Compound, Symmetry, Method, Remark, Energy of mixing from Sn3GeO8 and Zr3GeO8 in the P2/m structure [meV/atom]
Zr2SnGeO8, P2/m, WC, doubtful: it includes the strain energy of another functional's geometry, 8.485